{"formula": "zirconium–oxygen bond rupture by the combined action of HF and H3O⁺ in water for the Zr(OH)3–OSi(OH)3 cluster representing zirconium silicate", "case": "3 extra explicit H2O, [preassociated etchant] = 1 M, via initial coordination of the entering group to the metal", "xc": "PBE0-D3(BJ)/SMD//B3LYP-D4", "remark": "this method missed its lab check; the change with temperature is unreliable; the metal has fewer neighbors than in many solids, so may react far more easily than its film; the metal may hold too few waters; ωB97M-V's barriers on metals are below measured ones; forms with a further bridge, which can be much lower, were left out", "log₁₀(k_TST/s⁻¹) per bond (80 °C, [preassociated etchant] = 1 M)": 4.2}
{"formula": "aqueous cleavage of the Si-O bond of Si(OH)2-O in the ring Si(OH)2O(Si(OH)2O)3 (a cluster model of SiO2) by water (helped by H3PO4)", "case": "extra explicit waters: 3, etchant: 1 M, mechanism: associative", "xc": "ωB97M-V/C-PCM//B3LYP-D4", "remark": "this method missed its lab check; the change with temperature is unreliable", "decadic logarithm of the Eyring–Polanyi rate per bond in s⁻¹ at 80 °C with etchant at 1 mol dm⁻³": 0.6, "decadic logarithm of the Eyring–Polanyi rate per bond in s⁻¹ at 160 °C with etchant at 1 mol dm⁻³": 1.1}
{"formula": "Al-O hydrolysis step in acidic wet etching of Al2O3 (modeled by the AlF2(H2O)-OAl(OH)2(H2O) cluster) with aqueous H3O⁺", "case": "1 M etchant, +3 explicit H2O, hydrolytic cleavage", "xc": "PBE0-D3(BJ)/SMD//B3LYP-D4", "remark": "this method missed its lab check; the change with temperature is unreliable; the metal has fewer neighbors than in many solids, so may react far more easily than its film; the metal may hold too few waters; ωB97M-V's barriers on metals are below measured ones; forms with a further bridge, which can be much lower, were left out", "decadic logarithm of the Eyring–Polanyi rate per bond in s⁻¹ at 80 °C with etchant at 1 mol dm⁻³": 5.3, "decadic logarithm of the Eyring–Polanyi rate per bond in s⁻¹ at 160 °C with etchant at 1 mol dm⁻³": 6.5}
{"formula": "water-induced Si–O bond scission in aqueous Si(OSiH3)3-OH (a molecular model of SiO2)", "case": "microsolvated by 3 additional waters, in pure water, associative channel", "xc": "ωB97M-V/C-PCM//B3LYP-D4", "remark": "this method missed its lab check; the change with temperature is unreliable", "decadic logarithm of the Eyring–Polanyi rate per bond in s⁻¹ at 80 °C in neat water": -1.6, "decadic logarithm of the Eyring–Polanyi rate per bond in s⁻¹ at 160 °C in neat water": -0.7}
{"formula": "aqueous Si(OH)3-OSiH3 + HF reaction (Si–O cleavage, SiO2 cluster model)", "case": "extra explicit waters: 3, etchant: 1 M, mechanism: associative", "xc": "ωB97M-V/C-PCM//B3LYP-D4", "remark": "this method missed its lab check; the change with temperature is unreliable", "decadic logarithm of the Eyring–Polanyi rate per bond in s⁻¹ at 80 °C with etchant at 1 mol dm⁻³": 1.2}
{"formula": "aqueous cleavage of the Si-N bond of Si(OSi(OH)3)(OH)2-NHSiH3 (a cluster model of nitride with silica on it) by H3PO4", "case": "extra explicit waters: 3, etchant: 1 M, mechanism: associative", "xc": "PBE0-D3(BJ)/SMD//B3LYP-D4", "remark": "this method missed its lab check; the change with temperature is unreliable; ωB97M-V's Si-N barriers are far below those from measured etch rates", "decadic logarithm of the Eyring–Polanyi rate per bond in s⁻¹ at 80 °C with etchant at 1 mol dm⁻³": 7.1, "decadic logarithm of the Eyring–Polanyi rate per bond in s⁻¹ at 160 °C with etchant at 1 mol dm⁻³": 6.0}
{"formula": "the aqueous cleavage of the Si-Si bond of SiHF2-SiH3 (a cluster model of silicon) by HF2⁻", "case": "3 further explicit waters, etchant at 1 mol/L, associative path", "xc": "DLPNO-CCSD(T)/CBS//B3LYP-D4 plus ωB97M-V/SMD solvation", "remark": "this method missed its lab check; the change with temperature is unreliable", "decadic logarithm of the Eyring–Polanyi rate per bond in s⁻¹ at 80 °C with etchant at 1 mol dm⁻³": 0.9}
{"formula": "water-induced Ti–O bond scission in aqueous Ti(OH)2F-OTi(OH)3 (a molecular model of TiO2)", "case": "+3 explicit H2O, pure H2O, hydrolysis", "xc": "PBE0-D3(BJ)/SMD//B3LYP-D4", "remark": "this method missed its lab check; the change with temperature is unreliable; the metal has fewer neighbors than in many solids, so may react far more easily than its film; the metal may hold too few waters; ωB97M-V's barriers on metals are below measured ones; forms with a further bridge, which can be much lower, were left out", "decadic logarithm of the Eyring–Polanyi rate per bond in s⁻¹ at 80 °C in neat water": 5.9, "decadic logarithm of the Eyring–Polanyi rate per bond in s⁻¹ at 160 °C in neat water": 5.4}
{"formula": "Si–Si bond breaking by F⁻ attack on Si(OH)3-SiH3 in water (cluster model for Si)", "case": "extra explicit waters: 3, etchant: 1 M, mechanism: associative", "xc": "PBE0-D3(BJ)/SMD//B3LYP-D4", "remark": "this method missed its lab check; the change with temperature is unreliable", "decadic logarithm of the Eyring–Polanyi rate per bond in s⁻¹ at 80 °C with etchant at 1 mol dm⁻³": 3.6}
{"formula": "reaction of the OH⁻ anion with In(OH)2(H2O)–NH2 (model compound for InN) that cleaves the In–N linkage in water", "case": "1 M etchant, +3 explicit H2O, hydrolytic cleavage", "xc": "LC-ωPBE-D3(BJ)/SMD//B3LYP-D4", "remark": "this method missed its lab check; the change with temperature is unreliable; the metal has fewer neighbors than in many solids, so may react far more easily than its film; the metal may hold too few waters; ωB97M-V's barriers on metals are below measured ones", "decadic logarithm of the Eyring–Polanyi rate per bond in s⁻¹ at 80 °C with etchant at 1 mol dm⁻³": 8.8}
{"formula": "aqueous Ga(OH)F(H2O)-OGa(OH)2(H2O) + HCl reaction (Ga–O cleavage, Ga2O3 cluster model)", "case": "3 extra explicit H2O, [preassociated etchant] = 1 M, via initial coordination of the entering group to the metal", "xc": "PBE0-D3(BJ)/SMD//B3LYP-D4", "remark": "this method missed its lab check; the change with temperature is unreliable; the metal has fewer neighbors than in many solids, so may react far more easily than its film; the metal may hold too few waters; ωB97M-V's barriers on metals are below measured ones; forms with a further bridge, which can be much lower, were left out", "log₁₀(k_TST/s⁻¹) per bond (80 °C, [preassociated etchant] = 1 M)": 6.2}
{"formula": "Ge-Ge bond cleavage by F⁻ in the germanium cluster model GeH(GeH3)2-GeH3 in water", "case": "with 3 extra water molecules treated explicitly, 1 mol L⁻¹ etchant, direct pathway involving no adduct", "xc": "r2SCAN-D4/SMD//B3LYP-D4", "remark": "this method missed its lab check; the change with temperature is unreliable; ωB97M-V's barriers for Ge and SiGe are far above those from measured etch rates", "decadic logarithm of the Eyring–Polanyi rate per bond in s⁻¹ at 80 °C with etchant at 1 mol dm⁻³": -10.7}
{"formula": "wet-etch reaction in which NH3 in water breaks the Si-Si bond of silicon modeled as a SiH2(SiH3)-SiH3 cluster", "case": "with 3 extra water molecules treated explicitly, 1 mol L⁻¹ etchant, direct pathway involving no adduct", "xc": "ωB97M-V/C-PCM//B3LYP-D4", "remark": "this method missed its lab check; the change with temperature is unreliable", "decadic logarithm of the Eyring–Polanyi rate per bond in s⁻¹ at 80 °C with etchant at 1 mol dm⁻³": -11.1}
{"formula": "Si–O bond-breaking reaction of the HF2⁻ anion with the silylated oxide or low-κ film model cluster SiF3-OSi(CH3)3 in water", "case": "extra explicit waters: 3, etchant: 1 M, mechanism: associative", "xc": "LC-ωPBE-D3(BJ)/SMD//B3LYP-D4", "remark": "this method missed its lab check; the change with temperature is unreliable; rough, as its top isn't a saddle", "decadic logarithm of the Eyring–Polanyi rate per bond in s⁻¹ at 80 °C with etchant at 1 mol dm⁻³": 6.2}
{"formula": "aqueous WO2(OH)-OWO2OH + HBr reaction (W–O cleavage, WO3 cluster model)", "case": "3 extra explicit H2O, [preassociated etchant] = 1 M, via initial coordination of the entering group to the metal", "xc": "r2SCAN-D4/SMD//B3LYP-D4", "remark": "this method missed its lab check; the change with temperature is unreliable; the metal has fewer neighbors than in many solids, so may react far more easily than its film; the metal may hold too few waters; ωB97M-V's barriers on metals are below measured ones; forms with a further bridge, which can be much lower, were left out", "log₁₀(k_TST/s⁻¹) per bond (80 °C, [preassociated etchant] = 1 M)": 4.8}
{"formula": "the aqueous cleavage of the Si-Si bond of Si(SiH3)2(OH)-SiH3 (a cluster model of silicon) by water", "case": "4 further explicit waters, in pure water, associative path", "xc": "PBE0-D3(BJ)/SMD//B3LYP-D4", "remark": "this method missed its lab check; the change with temperature is unreliable", "decadic logarithm of the Eyring–Polanyi rate per bond in s⁻¹ at 80 °C in neat water": -3.7, "decadic logarithm of the Eyring–Polanyi rate per bond in s⁻¹ at 160 °C in neat water": -2.3}
{"formula": "reaction in water of the NH2O⁻ anion with the silicon nitride model compound Si(NH2)2F-NHSiH3 to break the Si–N bond", "case": "extra explicit waters: 3, etchant: 1 M, mechanism: associative", "xc": "r2SCAN-D4/SMD//B3LYP-D4", "remark": "this method missed its lab check; the change with temperature is unreliable; probably overstates the barrier, as another protonated group would leave first; ωB97M-V's Si-N barriers are far below those from measured etch rates", "decadic logarithm of the Eyring–Polanyi rate per bond in s⁻¹ at 80 °C with etchant at 1 mol dm⁻³": 3.9}
{"formula": "aqueous cleavage of the Si-P bond of SiH2(OH)-PH2 (a cluster model of phosphorus-doped silicon) by F⁻", "case": "extra explicit waters: 3, etchant: 1 M, mechanism: associative", "xc": "LC-ωPBE-D3(BJ)/SMD//B3LYP-D4", "remark": "this method missed its lab check; the change with temperature is unreliable", "decadic logarithm of the Eyring–Polanyi rate per bond in s⁻¹ at 80 °C with etchant at 1 mol dm⁻³": 3.0}
{"formula": "aqueous cleavage of the Si-N bond of Si(NH2)3-NHSiH3 (a cluster model of silicon nitride) by H2O2 (keeping its O-O bond)", "case": "extra explicit waters: 3, etchant: 1 M, mechanism: associative", "xc": "LC-ωPBE-D3(BJ)/SMD//B3LYP-D4", "remark": "this method missed its lab check; the change with temperature is unreliable; ωB97M-V's Si-N barriers are far below those from measured etch rates", "decadic logarithm of the Eyring–Polanyi rate per bond in s⁻¹ at 80 °C with etchant at 1 mol dm⁻³": 3.4}
{"formula": "aqueous TiF3-OTi(OH)3 + H3PO4 reaction (Ti–O cleavage, TiO2 cluster model)", "case": "3 additional explicit water molecules, 1 M etchant, pathway in which the metal first binds the incoming group", "xc": "LC-ωPBE-D3(BJ)/SMD//B3LYP-D4", "remark": "this method missed its lab check; the change with temperature is unreliable; the metal has fewer neighbors than in many solids, so may react far more easily than its film; the metal may hold too few waters; ωB97M-V's barriers on metals are below measured ones; forms with a further bridge, which can be much lower, were left out", "decadic logarithm of the Eyring–Polanyi rate per bond in s⁻¹ at 80 °C with etchant at 1 mol dm⁻³": 7.5, "decadic logarithm of the Eyring–Polanyi rate per bond in s⁻¹ at 160 °C with etchant at 1 mol dm⁻³": 7.9}
{"formula": "reaction in water of the HF2⁻ anion with the silicon nitride model compound Si(NH2)F2-NHSiH3 to break the Si–N bond", "case": "extra explicit waters: 3, etchant: 1 M, mechanism: associative", "xc": "LC-ωPBE-D3(BJ)/SMD//B3LYP-D4", "remark": "this method missed its lab check; the change with temperature is unreliable; ωB97M-V's Si-N barriers are far below those from measured etch rates", "decadic logarithm of the Eyring–Polanyi rate per bond in s⁻¹ at 80 °C with etchant at 1 mol dm⁻³": 5.7}
{"formula": "the aqueous cleavage of the Si-O bond of SiF2-O in the ring SiF2O(SiH2O)4 (a cluster model of SiO2) by water", "case": "3 further explicit waters, in pure water, associative path", "xc": "LC-ωPBE-D3(BJ)/SMD//B3LYP-D4", "remark": "this method missed its lab check; the change with temperature is unreliable", "decadic logarithm of the Eyring–Polanyi rate per bond in s⁻¹ at 80 °C in neat water": 5.4, "decadic logarithm of the Eyring–Polanyi rate per bond in s⁻¹ at 160 °C in neat water": 5.2}
{"formula": "HCl attack on GeH3-OH in water with cleavage of the Ge-O bond", "case": "associative reaction path, 1 M etchant as a preformed complex, 3 added explicit waters", "xc": "ωB97M-V/C-PCM//B3LYP-D4", "remark": "this method missed its lab check; the change with temperature is unreliable", "log₁₀(k_TST/s⁻¹) per bond (80 °C, [preassociated etchant] = 1 M)": 8.3}
{"formula": "wet-etch reaction in which HF in water breaks the Si-Si bond of silicon modeled as a Si(OH)3-SiH3 cluster", "case": "extra explicit waters: 4, etchant: 1 M, mechanism: associative", "xc": "LC-ωPBE-D3(BJ)/SMD//B3LYP-D4", "remark": "this method missed its lab check; the change with temperature is unreliable", "decadic logarithm of the Eyring–Polanyi rate per bond in s⁻¹ at 80 °C with etchant at 1 mol dm⁻³": -1.4}